Within DFT (r2SCAN), an O atom (bonded to 1 In and 3 Zn at 2.03 to 2.17 Å) in non-crystalline In-Zn oxide of metal composition In:Zn = 1:2 (non-defective cell, melt-quench realization 5) (remark: such values missed their lab check; a learned potential made the glass; the sign means little, as η is near 1) is found to have a ¹⁷O quadrupolar coupling constant C_Q of 3.23 MHz and an asymmetry parameter of the nuclear quadrupole interaction of 0.99. Within LAK on r2SCAN geometries, an O atom (bonded to 1 In, 1 Ga and 1 Zn; 3.50 Å from the defect) at an O vacancy holding one H (charge -1; as H on metal; the missing O was bonded to 2 In and 2 Zn; nearest metals Zn at 1.7 Å, Zn at 1.9 Å, In at 2.4 Å, Zn at 2.5 Å and Ga at 3.2 Å) in amorphous multicomponent oxide with In, Ga and Zn cations in a mole ratio of 3:1:1 (remark: such values missed their lab check; a learned potential made the glass; it may ionize in a larger cell; metals trap two of the electrons, and in HSE06 such forms are almost never as stable as charge +1; includes a lasting rearrangement of the glass) is found to have a ¹⁷O quadrupolar coupling constant C_Q of 4.30 MHz. Within DFT (r2SCAN), an O atom (bonded to 4 In; 2.44 Å from the defect) at an O vacancy holding one H (charge +1; as H on metal; the missing O was bonded to 4 In; nearest metals In at 2.0 Å, In at 2.4 Å, In at 2.5 Å, In at 2.7 Å and Zn at 3.1 Å) in non-crystalline In-Zn oxide of metal composition In:Zn = 5:1 (remark: such values missed their lab check; a learned potential made the glass) is found to have a ¹⁷O quadrupolar coupling constant C_Q of 2.39 MHz and an asymmetry parameter of the nuclear quadrupole interaction of 0.20. An O atom (bonded to 1 Ga and 3 Zn; 2.79 Å from the defect) at interstitial H (charge -1; as H on metal; nearest metals Ga at 1.6 Å, In at 2.1 Å, In at 2.9 Å, Zn at 3.4 Å and Ga at 3.7 Å) in amorphous multicomponent oxide with In, Ga and Zn cations in a mole ratio of 2:1:3 was studied in LAK on r2SCAN geometries (remark: such values missed their lab check; a learned potential made the glass; usually not the lowest form at this charge; includes a lasting rearrangement of the glass), where its ¹⁷O quadrupolar coupling constant C_Q equals -2.41 MHz.